{"formula": "dissociative electron ionisation of an isolated SiF₂ClI molecule giving neutral SiF₂Cl, I⁺ and 2 outgoing electrons", "xc": "B2GP-PLYP-D3(BJ)//ωB97X-D3(BJ)", "remark": "not checked against measurements", "thermochemical threshold at 0 K [eV]": 13.53}